Calculated properties

At the DFT-r2SCAN level, V6InGe [Pm-3] shows a states at the Fermi level per eV per atom of its element (V 3d) of 0.99, a states at the Fermi level per eV per atom of its element (In 5s) of 0.020, a states at the Fermi level per eV per atom of its element (In 5p) of 0.33, a states at the Fermi level per eV per atom of its element (Ge 4s) of 0.026 and a states at the Fermi level per eV per atom of its element (Ge 4p) of 0.16.

According to DFT-r2SCAN, Ti3Nb3Ge4 [Amm2] has a states at the Fermi level per eV per atom of its element (Ti 3d) of 0.54, a states at the Fermi level per eV per atom of its element (Nb 4d) of 0.49, a states at the Fermi level per eV per atom of its element (Ge 4s) of 0.007 and a states at the Fermi level per eV per atom of its element (Ge 4p) of 0.081.

According to DFT-r2SCAN, Hf6 In5 Sb1 [Cmmm, No. 65] has a states at the Fermi level per eV per atom of its element (Hf 5d) of 0.73, a states at the Fermi level per eV per atom of its element (In 5s) of 0.035, a states at the Fermi level per eV per atom of its element (In 5p) of 0.16, a states at the Fermi level per eV per atom of its element (Sb 5s) of 0.049 and a states at the Fermi level per eV per atom of its element (Sb 5p) of 0.18.

At the DFT-r2SCAN level, P1 Ta1 Zr1 [Pnma, No. 62] shows a states at the Fermi level per eV per atom of its element (Zr 4d) of 0.62, a states at the Fermi level per eV per atom of its element (Ta 5d) of 0.52 and a states at the Fermi level per eV per atom of its element (P 3p) of 0.087.

According to DFT-r2SCAN, Na2 Pa1 Pu1 S4 [P2/m, No. 10] has a states at the Fermi level per eV per atom of its element (Pa 6d) of 0.32, a states at the Fermi level per eV per atom of its element (Pa 5f) of 0.77, a states at the Fermi level per eV per atom of its element (Pu 6d) of 0.16, a states at the Fermi level per eV per atom of its element (Pu 5f) of 1.10 and a states at the Fermi level per eV per atom of its element (S 3p) of 0.036.

At the DFT-r2SCAN level, Ca2Cu5Zn5 [Pmmm] shows a states at the Fermi level per eV per atom of its element (Ca 3d) of 0.50, a states at the Fermi level per eV per atom of its element (Cu 3d) of 0.083 and a states at the Fermi level per eV per atom of its element (Zn 3d) of 0.008.

At the DFT-r2SCAN level, Ge2 Ni7 Si1 [I4/mmm, No. 139] shows a states at the Fermi level per eV per atom of its element (Ni 3d) of 0.42, a states at the Fermi level per eV per atom of its element (Ge 4s) of 0.059, a states at the Fermi level per eV per atom of its element (Ge 4p) of 0.30 and a states at the Fermi level per eV per atom of its element (Si 3p) of 0.24.

At the DFT-r2SCAN level, La2Ir3AuGe4 [P-4m2] shows a states at the Fermi level per eV per atom of its element (La 5d) of 0.59, a states at the Fermi level per eV per atom of its element (La 4f) of 0.069, a states at the Fermi level per eV per atom of its element (Ir 5d) of 0.52, a states at the Fermi level per eV per atom of its element (Au 5d) of 0.15, a states at the Fermi level per eV per atom of its element (Ge 4s) of 0.024 and a states at the Fermi level per eV per atom of its element (Ge 4p) of 0.35.